{"compound": "LaScInBiO6", "space_group": "Pm", "method": "optB86b-vdW", "computed minimum direct energy gap [eV]": 2.138}
{"compound": "WTiO4", "space_group": "Cmmm", "system": "uniaxial [001] strain of +0.75%", "method": "DFT (LDA)", "largest W–ligand distance in the first coordination shell [angstrom]": 2.002, "mean transverse normal strain [%]": -0.229}
{"compound": "CuGa5Te8", "space_group": "P-42m", "method": "DFT (PBEsol)", "volume [Å³/atom]": 29.3}
{"compound": "thorium titanate", "space_group": "C2/c", "system": "uniaxial [010] strain of -0.5%", "method": "r²SCAN+rVV10", "CBM effective mass [m₀]": 2.92}
{"compound": "InCo7O12", "space_group": "Im-3", "method": "DFT (r2SCAN)", "total magnetic moment per atom [Bohr magnetons per atom]": 0.10}
{"compound": "CuGe3Te4", "space_group": "Cmmm", "system": "pressure: 6 GPa", "method": "DFT (PBE)", "a-axis length [angstrom]": 8.009, "b-axis lattice constant [angstrom]": 11.38, "c-axis lattice parameter [angstrom]": 4.029, "volumetric mass density [g/cm³]": 7.158, "⟨d_NN⟩ [angstrom]": 2.804, "minimum first-shell coordination distance d_min of Cu [angstrom]": 2.764}
{"compound": "HfSSe", "space_group": "P3m1", "system": "-1.2% biaxial strain parallel to (0001)", "method": "PBE+D3(BJ)", "volume [Å³/atom]": 22.4}
{"compound": "Y2GaVO7", "space_group": "Cm", "method": "DFT (PBEsol)", "formation energy per atom [eV/atom]": -2.94}